Simulation summary

zero-bias MIM junction of FE ZrO₂(001) (Pca2_1) with W(110) on both sides, 8 cation planes thick, bcc W strained to fit the film, abrupt single-domain model, polarization counted from cubic fluorite, with 1/2 O removed and 1/2 F added for each outermost cation at its top interface, polarized away from the top interface, at the interface that the polarization points toward / r2SCAN+rVV10 (remark: not checked against measurements) / areal density of contacts from the film's O to the electrode's W 8.8 per nm² / shortest length of contacts from the film's O to the electrode's W 2.01 Å / mean length of contacts from the film's O to the electrode's W 2.08 Å / areal density of contacts from the film's Zr to the electrode's W 28.8 per nm² / shortest length of contacts from the film's Zr to the electrode's W 2.83 Å / mean length of contacts from the film's Zr to the electrode's W 3.25 Å
zero-bias MIM junction of FE HfO₂(001) (Pca2_1) with W(110) on both sides, 8 cation planes thick, bcc W strained to fit the film, abrupt single-domain model, polarization counted from cubic fluorite, with 1/2 H added for each outermost cation at its top interface, polarized toward the top interface, at the interface that the polarization points away from / r2SCAN+rVV10 (remark: not checked against measurements) / areal density of contacts from the film's O to the electrode's W 19.1 per nm² / shortest length of contacts from the film's O to the electrode's W 2.06 Å / mean length of contacts from the film's O to the electrode's W 2.18 Å / areal density of contacts from the film's Hf to the electrode's W 28.0 per nm² / shortest length of contacts from the film's Hf to the electrode's W 2.93 Å / mean length of contacts from the film's Hf to the electrode's W 3.43 Å